Calculated properties

Compound & Space group & Theory & Result \\
\hline
ZrPtGa & P6$_{3}$/mmc & MACE-MPA-0 (machine-learned potential) & c$_{44}$ 46.87 GPa; VRH Poisson's ratio 0.333; polycrystalline P-wave velocity 4.339 km s⁻¹; polycrystalline transverse sound velocity 2.171 km s⁻¹; θ$_{D}$ from the mean sound velocity 279.3 K \\
Ti$_{2}$RhCuAl$_{2}$ & P$\bar{6}$m2 & MACE-MPA-0 (machine-learned potential) & c$_{44}$ 36.65 GPa; VRH Poisson's ratio 0.335; polycrystalline P-wave velocity 5.938 km s⁻¹; polycrystalline transverse sound velocity 2.957 km s⁻¹; θ$_{D}$ from the mean sound velocity 402.7 K \\
ScTe & P$\bar{6}$m2 & PET-OMAD-S (machine-learned potential) & c$_{44}$ 56.49 GPa; VRH Poisson's ratio 0.217; polycrystalline P-wave velocity 4.759 km s⁻¹; polycrystalline transverse sound velocity 2.862 km s⁻¹; θ$_{D}$ from the mean sound velocity 325.2 K \\
MgGaAl & I4mm & PET-MAD-S 1.6 (machine-learned potential) & c$_{44}$ 14.87 GPa; VRH Poisson's ratio 0.367; polycrystalline P-wave velocity 4.526 km s⁻¹; polycrystalline transverse sound velocity 2.072 km s⁻¹; θ$_{D}$ from the mean sound velocity 265.4 K \\
K5AuO2Se & P4/mmm & MACE-MPA-0+D3(BJ) (machine-learned potential) & c$_{44}$ 7.14 GPa; VRH Poisson's ratio 0.303; polycrystalline P-wave velocity 3.563 km s⁻¹; polycrystalline transverse sound velocity 1.893 km s⁻¹; θ$_{D}$ from the mean sound velocity 208.5 K \\
In$_{2}$Ga$_{3}$AlP$_{6}$ & P$\bar{4}$m2 & PET-MAD-S 1.6 (machine-learned potential) & c$_{44}$ 55.34 GPa; VRH Poisson's ratio 0.261; empirical-model Hv 6.398 GPa; polycrystalline P-wave velocity 5.654 km s⁻¹; polycrystalline transverse sound velocity 3.217 km s⁻¹; θ$_{D}$ from the mean sound velocity 379.8 K \\
ZrNb$_{3}$C$_{2}$N$_{2}$ & P4/mmm & PET-OMat-S (machine-learned potential) & c$_{44}$ 129.4 GPa; VRH Poisson's ratio 0.259; polycrystalline P-wave velocity 7.944 km s⁻¹; polycrystalline transverse sound velocity 4.530 km s⁻¹; θ$_{D}$ from the mean sound velocity 662.7 K \\
Ti$_{5}$CuAl$_{4}$ & P4/mmm & EAM (force field) & c$_{44}$ 33.44 GPa; VRH Poisson's ratio 0.348; polycrystalline P-wave velocity 5.213 km s⁻¹; polycrystalline transverse sound velocity 2.515 km s⁻¹; θ$_{D}$ from the mean sound velocity 328.4 K \\
PtCu$_{3}$ & Pm$\bar{3}$m & PBEsol & c$_{44}$ 97.48 GPa; VRH Poisson's ratio 0.353; polycrystalline P-wave velocity 4.687 km s⁻¹; polycrystalline transverse sound velocity 2.233 km s⁻¹; θ$_{D}$ from the mean sound velocity 323.6 K \\
Mg$_{3}$ZrRh$_{4}$ & R$\bar{3}$m & PET-MAD-S 1.6 (machine-learned potential) & c$_{44}$ 71.85 GPa; VRH Poisson's ratio 0.267; polycrystalline P-wave velocity 5.436 km s⁻¹; polycrystalline transverse sound velocity 3.063 km s⁻¹; θ$_{D}$ from the mean sound velocity 408.0 K \\
NaScTi$_{2}$O$_{6}$ & R3 & MACE-MPA-0 (machine-learned potential) & c$_{44}$ 44.22 GPa; highest Γ-point phonon frequency of the simulation cell 785.0 1/cm; VRH Poisson's ratio 0.298; polycrystalline P-wave velocity 7.279 km s⁻¹; polycrystalline transverse sound velocity 3.907 km s⁻¹; θ$_{D}$ from the mean sound velocity 578.9 K \\
InAuNiSn & P3m1 & MACE-MPA-0 (machine-learned potential) & c$_{44}$ 37.33 GPa; VRH Poisson's ratio 0.337; polycrystalline P-wave velocity 3.520 km s⁻¹; polycrystalline transverse sound velocity 1.744 km s⁻¹; θ$_{D}$ from the mean sound velocity 213.4 K \\